Computed values

Task: estimate the r2SCAN meta-GGA result for the P_C-Mg_Si associate in 4H-silicon carbide (energetically preferred configuration in each charge state) (remark: not checked against measurements).
Answer: relaxation volume in charge state 0 17.7 Å^3, slope of the defect formation energy versus biaxial strain in the (001) plane (tensile positive) for charge state 0 -533 meV/%, lowest slope of formation energy vs. tensile strain among defect orientations, uniaxial stress along [100], charge 0 -245 meV/% and strain derivative of the defect formation energy for uniaxial stress along [100] (tensile strain positive), charge state 0, maximum over defect orientations -197 meV/%

Q: What does optB88-vdW//rev-vdW-DF2 give for Ni(CO)4* → Ni(CO)3* + CO* on CH3-precovered (5.3 nm⁻²) Al/Ni-terminated NiAl(110) (A = 0.94 nm²) (remark: the same calculation in rev-vdW-DF2 missed its lab check on clean surfaces' barriers; the clean surface was searched harder than the layer; the clean surface's value is doubtful)?
A: The ΔE_a,app (covered − clean), with gas-phase reference states is 0.14 eV.

Task: estimate the RPBE result for near-interface trivalent germanium (two Ge back bonds, one O back bond), GeO2 on Ge(001) (0.9 Å into the Ge from interface 1, total charge 0, reaction: among the atoms of Ge-H + HCl, a step that breaks Ge-H and O-H and forms Ge-Cl and H-H) (remark: one path at one site in one model; the products have a lower arrangement; not checked against measurements).
Answer: energy of the reaction end point, taking the isolated charge-neutral passivated site plus HCl(g) as zero 2.03 eV

Q: What does HSE06 ΔSCF give for a Hf atom (bonded to 6 O at 2.01 to 2.25 Å and 1 F at 2.20 Å; bonded to the added F; 0.2 Å into the amorphous HfO2 from the interface) at an O vacancy with added 2 F (charge +2; 1.5 Å into the amorphous HfO2 from the interface) in a stack of amorphous HfO2/amorphous InGa3Zn2O8 heterostructure (remark: atoms' shifts narrowly missed their lab check; one small model of the interface; includes a wider rearrangement of the stack; the frozen core made Hf's shifts 21% too large in test molecules)?
A: The ΔE_B(Hf 4f) relative to the same atom in the defect-free system is 0.44 eV.

Q: What does r²SCAN+rVV10 give for the etch step (*CH2)2(*O)SiF + H2O(g) → (*CH2)2SiF(OH) + *OH (H2O breaking the Si-O back bond; CH2 in place of two of the site's O neighbours) on (101) surface of α-cristobalite SiO2 with a single-silanol density of 4.9 nm⁻² (in-plane cell area of 1.63 nm²)?
A: The vacuum-referenced highest occupied eigenvalue of the slab prior to the step is -7.67 eV, the E_LUMO (slab, before reaction, vs. vacuum) is -1.38 eV and the change Δp in the outward component of the cell's electric dipole moment from the starting surface to the activated complex is 0.13 e Å.

Task: estimate the r²SCAN+rVV10 result for the reaction Si2H6(g) → SiH3* + SiH3* (dissociative adsorption) at two atoms of one trimer (bare As and bare As) on bare GaAs(111)B-(2×2) (surface supercell of 1.66 nm²) (remark: not checked against measurements).
Answer: E_ads before reaction (negative = bound) -0.39 eV and energy of the product relative to the separated reactants -0.39 eV

Q: What does HSE06 hybrid DFT give for the v_In-N_O associate in cubic indium(III) oxide (charge 0, spin 1, on the In site with 6 O at a mean 2.19 Å, about C1 symmetry, nucleus: In with 5 O at 2.13 to 2.17 Å and 1 N at 2.50 Å, 2.5 Å from the atom with the most spin) (remark: the isotropic part lacks core polarization)?
A: The isotropic part of the ¹¹⁵In hyperfine interaction is 71.9 MHz and the anisotropic ¹¹⁵In hyperfine interaction constant b (A∥ = a + 2b) is 9.70 MHz.

Q: What does LAK on r²SCAN geometries give for an H atom (of a hydroxyl; nearest O at 0.997 and 1.72 Å; its O has Zn at 2.02 Å (which has 4 O), Zn at 2.03 Å (4 O), Zn at 2.08 Å (4 O)) at interstitial H (charge +1; as a hydroxyl; nearest metals Zn at 2.3 Å, Zn at 2.4 Å, Zn at 2.6 Å, In at 2.8 Å and Zn at 3.0 Å) in amorphous In-Ga-Zn oxide (In:Ga:Zn = 5:1:3) (remark: such values missed their lab check, which had only other elements; a learned potential made the glass)?
A: The ²H C_Q is 0.200 MHz and the quadrupolar asymmetry parameter η_Q is 0.03.